binary-encounter-Bethe (BEB) theory on Hartree-Fock orbitals with an ωB97M-V threshold predicts that gaseous Se(SiH3) (name: (silyl)selenium) (remark: not checked against measurements) has a 70 eV total electron ionisation (EI) cross-section of 8.43 Å², a 100 eV total electron ionisation (EI) cross-section of 7.76 Å², a 200 eV total electron ionisation (EI) cross-section of 5.68 Å², a 500 eV total electron ionisation (EI) cross-section of 3.12 Å² and a 1000 eV total electron ionisation (EI) cross-section of 1.84 Å².
binary-encounter-Bethe (BEB) theory on Hartree-Fock orbitals with an ωB97M-V threshold predicts that gaseous Se(OH)(OiPr) (name: hydroxo(isopropoxo)selenium) (remark: not checked against measurements) has a 70 eV total electron ionisation (EI) cross-section of 14.5 Å², a 100 eV total electron ionisation (EI) cross-section of 14.3 Å², a 200 eV total electron ionisation (EI) cross-section of 11.6 Å², a 500 eV total electron ionisation (EI) cross-section of 6.90 Å² and a 1000 eV total electron ionisation (EI) cross-section of 4.20 Å².
binary-encounter-Bethe (BEB) theory on Hartree-Fock orbitals with an ωB97M-V threshold predicts that gaseous BF(NH2) (name: amidofluoroboron) (remark: not checked against measurements) has a 70 eV total electron ionisation (EI) cross-section of 4.96 Å², a 100 eV total electron ionisation (EI) cross-section of 5.03 Å², a 200 eV total electron ionisation (EI) cross-section of 4.26 Å², a 500 eV total electron ionisation (EI) cross-section of 2.65 Å² and a 1000 eV total electron ionisation (EI) cross-section of 1.65 Å².
binary-encounter-Bethe (BEB) theory on Hartree-Fock orbitals with an ωB97M-V threshold predicts that gaseous Te(SH)2 (name: bis(sulfanyl)tellurium) (remark: not checked against measurements) has a 70 eV total electron ionisation (EI) cross-section of 12.9 Å², a 100 eV total electron ionisation (EI) cross-section of 11.9 Å², a 200 eV total electron ionisation (EI) cross-section of 8.72 Å², a 500 eV total electron ionisation (EI) cross-section of 4.80 Å² and a 1000 eV total electron ionisation (EI) cross-section of 2.83 Å².
binary-encounter-Bethe (BEB) theory on Hartree-Fock orbitals with an ωB97M-V threshold gives gaseous ZnMe2 (name: dimethylzinc) (remark: not checked against measurements) a 70 eV total electron ionisation (EI) cross-section of 9.05 Å², a 100 eV total electron ionisation (EI) cross-section of 8.87 Å², a 200 eV total electron ionisation (EI) cross-section of 7.26 Å², a 500 eV total electron ionisation (EI) cross-section of 4.52 Å² and a 1000 eV total electron ionisation (EI) cross-section of 2.85 Å².
binary-encounter-Bethe (BEB) theory on Hartree-Fock orbitals with an ωB97M-V threshold gives gaseous PtO (name: platinum monoxide) (remark: not checked against measurements; Hartree-Fock's electronic state may differ from DFT's) a 70 eV total electron ionisation (EI) cross-section of 7.33 Å², a 100 eV total electron ionisation (EI) cross-section of 7.29 Å², a 200 eV total electron ionisation (EI) cross-section of 6.07 Å², a 500 eV total electron ionisation (EI) cross-section of 3.73 Å² and a 1000 eV total electron ionisation (EI) cross-section of 2.31 Å².
binary-encounter-Bethe (BEB) theory on Hartree-Fock orbitals with an ωB97M-V threshold predicts that gaseous SiH(OSiH3) (name: hydrido(siloxo)silicon) (remark: not checked against measurements) has a 70 eV total electron ionisation (EI) cross-section of 8.99 Å², a 100 eV total electron ionisation (EI) cross-section of 8.55 Å², a 200 eV total electron ionisation (EI) cross-section of 6.56 Å², a 500 eV total electron ionisation (EI) cross-section of 3.75 Å² and a 1000 eV total electron ionisation (EI) cross-section of 2.25 Å².
binary-encounter-Bethe (BEB) theory on Hartree-Fock orbitals with an ωB97M-V threshold gives gaseous SnF(dmamp) (name: (1-dimethylamino-2-methyl-2-propoxo)fluorotin) (remark: not checked against measurements) a 70 eV total electron ionisation (EI) cross-section of 22.5 Å², a 100 eV total electron ionisation (EI) cross-section of 22.3 Å², a 200 eV total electron ionisation (EI) cross-section of 18.1 Å², a 500 eV total electron ionisation (EI) cross-section of 10.9 Å² and a 1000 eV total electron ionisation (EI) cross-section of 6.63 Å².
binary-encounter-Bethe (BEB) theory on Hartree-Fock orbitals with an ωB97M-V threshold predicts that gaseous TaCl4(NC4H8) (name: tetrachloro(pyrrolidino)tantalum) (remark: not checked against measurements; Hartree-Fock's electronic state may differ from DFT's) has a 70 eV total electron ionisation (EI) cross-section of 26.8 Å², a 100 eV total electron ionisation (EI) cross-section of 26.1 Å², a 200 eV total electron ionisation (EI) cross-section of 20.7 Å², a 500 eV total electron ionisation (EI) cross-section of 12.1 Å² and a 1000 eV total electron ionisation (EI) cross-section of 7.32 Å².
binary-encounter-Bethe (BEB) theory on Hartree-Fock orbitals with an ωB97M-V threshold gives gaseous SbClBr (name: bromochloroantimony) (remark: not checked against measurements) a 70 eV total electron ionisation (EI) cross-section of 11.4 Å², a 100 eV total electron ionisation (EI) cross-section of 10.6 Å², a 200 eV total electron ionisation (EI) cross-section of 7.86 Å², a 500 eV total electron ionisation (EI) cross-section of 4.37 Å² and a 1000 eV total electron ionisation (EI) cross-section of 2.58 Å².
binary-encounter-Bethe (BEB) theory on Hartree-Fock orbitals with an ωB97M-V threshold predicts that gaseous CCl (name: chloromethylidyne radical) (remark: not checked against measurements) has a 70 eV total electron ionisation (EI) cross-section of 4.89 Å², a 100 eV total electron ionisation (EI) cross-section of 4.74 Å², a 200 eV total electron ionisation (EI) cross-section of 3.71 Å², a 500 eV total electron ionisation (EI) cross-section of 2.15 Å² and a 1000 eV total electron ionisation (EI) cross-section of 1.30 Å².
binary-encounter-Bethe (BEB) theory on Hartree-Fock orbitals with an ωB97M-V threshold predicts that gaseous Ta(O)H2 (name: dihydridooxotantalum) (remark: not checked against measurements; Hartree-Fock's electronic state may differ from DFT's) has a 70 eV total electron ionisation (EI) cross-section of 6.83 Å², a 100 eV total electron ionisation (EI) cross-section of 6.66 Å², a 200 eV total electron ionisation (EI) cross-section of 5.36 Å², a 500 eV total electron ionisation (EI) cross-section of 3.20 Å² and a 1000 eV total electron ionisation (EI) cross-section of 1.96 Å².
binary-encounter-Bethe (BEB) theory on Hartree-Fock orbitals with an ωB97M-V threshold predicts that gaseous ZnEt(OMe) (name: ethyl(methoxo)zinc) (remark: not checked against measurements) has a 70 eV total electron ionisation (EI) cross-section of 12.6 Å², a 100 eV total electron ionisation (EI) cross-section of 12.6 Å², a 200 eV total electron ionisation (EI) cross-section of 10.5 Å², a 500 eV total electron ionisation (EI) cross-section of 6.54 Å² and a 1000 eV total electron ionisation (EI) cross-section of 4.10 Å².
binary-encounter-Bethe (BEB) theory on Hartree-Fock orbitals with an ωB97M-V threshold predicts that gaseous RuCpCl(CO)2 (name: dicarbonylchloro(cyclopentadienyl)ruthenium) (remark: not checked against measurements; Hartree-Fock's electronic state may differ from DFT's) has a 70 eV total electron ionisation (EI) cross-section of 22.8 Å², a 100 eV total electron ionisation (EI) cross-section of 22.7 Å², a 200 eV total electron ionisation (EI) cross-section of 18.5 Å², a 500 eV total electron ionisation (EI) cross-section of 11.2 Å² and a 1000 eV total electron ionisation (EI) cross-section of 6.84 Å².
binary-encounter-Bethe (BEB) theory on Hartree-Fock orbitals with an ωB97M-V threshold predicts that gaseous InH2(OiPr) (name: dihydrido(isopropoxo)indium) (remark: not checked against measurements) has a 70 eV total electron ionisation (EI) cross-section of 14.7 Å², a 100 eV total electron ionisation (EI) cross-section of 14.5 Å², a 200 eV total electron ionisation (EI) cross-section of 11.8 Å², a 500 eV total electron ionisation (EI) cross-section of 7.14 Å² and a 1000 eV total electron ionisation (EI) cross-section of 4.39 Å².
binary-encounter-Bethe (BEB) theory on Hartree-Fock orbitals with an ωB97M-V threshold predicts that gaseous B(vinyl)3 (name: trivinylborane) (remark: not checked against measurements) has a 70 eV total electron ionisation (EI) cross-section of 16.2 Å², a 100 eV total electron ionisation (EI) cross-section of 15.7 Å², a 200 eV total electron ionisation (EI) cross-section of 12.3 Å², a 500 eV total electron ionisation (EI) cross-section of 7.14 Å² and a 1000 eV total electron ionisation (EI) cross-section of 4.31 Å².
binary-encounter-Bethe (BEB) theory on Hartree-Fock orbitals with an ωB97M-V threshold gives gaseous Os(OH) (name: hydroxoosmium) (remark: not checked against measurements; its ionization threshold is unsure; Hartree-Fock's electronic state may differ from DFT's) a 70 eV total electron ionisation (EI) cross-section of 7.49 Å², a 100 eV total electron ionisation (EI) cross-section of 7.32 Å², a 200 eV total electron ionisation (EI) cross-section of 5.94 Å², a 500 eV total electron ionisation (EI) cross-section of 3.59 Å² and a 1000 eV total electron ionisation (EI) cross-section of 2.20 Å².
binary-encounter-Bethe (BEB) theory on Hartree-Fock orbitals with an ωB97M-V threshold predicts that gaseous NI2 (name: nitrogen diiodide) (remark: not checked against measurements; its ionization threshold is unsure) has a 70 eV total electron ionisation (EI) cross-section of 11.9 Å², a 100 eV total electron ionisation (EI) cross-section of 11.0 Å², a 200 eV total electron ionisation (EI) cross-section of 8.11 Å², a 500 eV total electron ionisation (EI) cross-section of 4.51 Å² and a 1000 eV total electron ionisation (EI) cross-section of 2.68 Å².
binary-encounter-Bethe (BEB) theory on Hartree-Fock orbitals with an ωB97M-V threshold gives gaseous In(O2CH)2 (name: bis(formato)indium) (remark: not checked against measurements) a 70 eV total electron ionisation (EI) cross-section of 11.6 Å², a 100 eV total electron ionisation (EI) cross-section of 12.1 Å², a 200 eV total electron ionisation (EI) cross-section of 10.6 Å², a 500 eV total electron ionisation (EI) cross-section of 6.78 Å² and a 1000 eV total electron ionisation (EI) cross-section of 4.27 Å².
binary-encounter-Bethe (BEB) theory on Hartree-Fock orbitals with an ωB97M-V threshold predicts that gaseous ZrH(NHMe)3 (name: hydridotris(methylamido)zirconium) (remark: not checked against measurements; Hartree-Fock's electronic state may differ from DFT's) has a 70 eV total electron ionisation (EI) cross-section of 20.3 Å², a 100 eV total electron ionisation (EI) cross-section of 19.8 Å², a 200 eV total electron ionisation (EI) cross-section of 15.8 Å², a 500 eV total electron ionisation (EI) cross-section of 9.31 Å² and a 1000 eV total electron ionisation (EI) cross-section of 5.65 Å².
binary-encounter-Bethe (BEB) theory on Hartree-Fock orbitals with an ωB97M-V threshold gives gaseous IrI4 (name: iridium tetraiodide) (remark: not checked against measurements; its ionization threshold is unsure; Hartree-Fock's electronic state may differ from DFT's) a 70 eV total electron ionisation (EI) cross-section of 24.2 Å², a 100 eV total electron ionisation (EI) cross-section of 22.4 Å², a 200 eV total electron ionisation (EI) cross-section of 16.7 Å², a 500 eV total electron ionisation (EI) cross-section of 9.35 Å² and a 1000 eV total electron ionisation (EI) cross-section of 5.56 Å².
binary-encounter-Bethe (BEB) theory on Hartree-Fock orbitals with an ωB97M-V threshold predicts that gaseous BMe2(iPr) (name: isopropyldimethylborane) (remark: not checked against measurements) has a 70 eV total electron ionisation (EI) cross-section of 15.9 Å², a 100 eV total electron ionisation (EI) cross-section of 15.5 Å², a 200 eV total electron ionisation (EI) cross-section of 12.2 Å², a 500 eV total electron ionisation (EI) cross-section of 7.09 Å² and a 1000 eV total electron ionisation (EI) cross-section of 4.28 Å².
binary-encounter-Bethe (BEB) theory on Hartree-Fock orbitals with an ωB97M-V threshold gives gaseous OsI (name: osmium monoiodide) (remark: not checked against measurements; its ionization threshold is unsure; Hartree-Fock's electronic state may differ from DFT's) a 70 eV total electron ionisation (EI) cross-section of 11.8 Å², a 100 eV total electron ionisation (EI) cross-section of 11.0 Å², a 200 eV total electron ionisation (EI) cross-section of 8.28 Å², a 500 eV total electron ionisation (EI) cross-section of 4.70 Å² and a 1000 eV total electron ionisation (EI) cross-section of 2.81 Å².
binary-encounter-Bethe (BEB) theory on Hartree-Fock orbitals with an ωB97M-V threshold gives gaseous MnBr(CO)3 (name: bromotricarbonylmanganese) (remark: not checked against measurements; its ionization threshold is unsure; Hartree-Fock's electronic state may differ from DFT's) a 70 eV total electron ionisation (EI) cross-section of 13.6 Å², a 100 eV total electron ionisation (EI) cross-section of 13.8 Å², a 200 eV total electron ionisation (EI) cross-section of 11.9 Å², a 500 eV total electron ionisation (EI) cross-section of 7.48 Å² and a 1000 eV total electron ionisation (EI) cross-section of 4.67 Å².
binary-encounter-Bethe (BEB) theory on Hartree-Fock orbitals with an ωB97M-V threshold gives gaseous nHexNH2 (name: hexylamine) (remark: not checked against measurements) a 70 eV total electron ionisation (EI) cross-section of 18.3 Å², a 100 eV total electron ionisation (EI) cross-section of 17.9 Å², a 200 eV total electron ionisation (EI) cross-section of 14.3 Å², a 500 eV total electron ionisation (EI) cross-section of 8.38 Å² and a 1000 eV total electron ionisation (EI) cross-section of 5.08 Å².
binary-encounter-Bethe (BEB) theory on Hartree-Fock orbitals with an ωB97M-V threshold gives gaseous AsH2(SMe) (name: (methanethiolato)arsine) (remark: not checked against measurements) a 70 eV total electron ionisation (EI) cross-section of 11.4 Å², a 100 eV total electron ionisation (EI) cross-section of 10.7 Å², a 200 eV total electron ionisation (EI) cross-section of 7.98 Å², a 500 eV total electron ionisation (EI) cross-section of 4.47 Å² and a 1000 eV total electron ionisation (EI) cross-section of 2.66 Å².
binary-encounter-Bethe (BEB) theory on Hartree-Fock orbitals with an ωB97M-V threshold predicts that gaseous IrO2(OH)2 (name: dihydroxodioxoiridium) (remark: not checked against measurements; its ionization threshold is unsure; Hartree-Fock's electronic state may differ from DFT's) has a 70 eV total electron ionisation (EI) cross-section of 9.49 Å², a 100 eV total electron ionisation (EI) cross-section of 9.91 Å², a 200 eV total electron ionisation (EI) cross-section of 8.73 Å², a 500 eV total electron ionisation (EI) cross-section of 5.58 Å² and a 1000 eV total electron ionisation (EI) cross-section of 3.50 Å².
binary-encounter-Bethe (BEB) theory on Hartree-Fock orbitals with an ωB97M-V threshold gives gaseous Mg(vinyl)Cl (name: chloro(vinyl)magnesium) (remark: not checked against measurements) a 70 eV total electron ionisation (EI) cross-section of 10.8 Å², a 100 eV total electron ionisation (EI) cross-section of 10.2 Å², a 200 eV total electron ionisation (EI) cross-section of 7.78 Å², a 500 eV total electron ionisation (EI) cross-section of 4.42 Å² and a 1000 eV total electron ionisation (EI) cross-section of 2.64 Å².
binary-encounter-Bethe (BEB) theory on Hartree-Fock orbitals with an ωB97M-V threshold predicts that gaseous IrHF (name: fluorohydridoiridium) (remark: not checked against measurements; Hartree-Fock's electronic state may differ from DFT's; a ground state's spin is unsure) has a 70 eV total electron ionisation (EI) cross-section of 7.45 Å², a 100 eV total electron ionisation (EI) cross-section of 7.45 Å², a 200 eV total electron ionisation (EI) cross-section of 6.25 Å², a 500 eV total electron ionisation (EI) cross-section of 3.87 Å² and a 1000 eV total electron ionisation (EI) cross-section of 2.40 Å².
binary-encounter-Bethe (BEB) theory on Hartree-Fock orbitals with an ωB97M-V threshold predicts that gaseous Mg(thd)2 (name: bis(2,2,6,6-tetramethyl-3,5-heptanedionato)magnesium) (remark: not checked against measurements) has a 70 eV total electron ionisation (EI) cross-section of 59.1 Å², a 100 eV total electron ionisation (EI) cross-section of 58.4 Å², a 200 eV total electron ionisation (EI) cross-section of 47.2 Å², a 500 eV total electron ionisation (EI) cross-section of 28.0 Å² and a 1000 eV total electron ionisation (EI) cross-section of 17.1 Å².
binary-encounter-Bethe (BEB) theory on Hartree-Fock orbitals with an ωB97M-V threshold gives gaseous Zn(SiH3)2 (name: bis(silyl)zinc) (remark: not checked against measurements) a 70 eV total electron ionisation (EI) cross-section of 12.0 Å², a 100 eV total electron ionisation (EI) cross-section of 11.2 Å², a 200 eV total electron ionisation (EI) cross-section of 8.59 Å², a 500 eV total electron ionisation (EI) cross-section of 5.06 Å² and a 1000 eV total electron ionisation (EI) cross-section of 3.12 Å².
binary-encounter-Bethe (BEB) theory on Hartree-Fock orbitals with an ωB97M-V threshold predicts that gaseous SnCl(OH)2 (name: chlorodihydroxotin) (remark: not checked against measurements) has a 70 eV total electron ionisation (EI) cross-section of 9.68 Å², a 100 eV total electron ionisation (EI) cross-section of 9.54 Å², a 200 eV total electron ionisation (EI) cross-section of 7.71 Å², a 500 eV total electron ionisation (EI) cross-section of 4.59 Å² and a 1000 eV total electron ionisation (EI) cross-section of 2.80 Å².